Compound; Space group; Functional; Result
molybdenum manganese carbide (Mo₁₂Mn₁₂C₅); F4̄3m, #216; r²SCAN; net spin moment 0.4 μ_B/atom
lanthanum scandium nitride (LaSc₂N₃); P1, #1; r²SCAN; calculated energy band gap 0.9 eV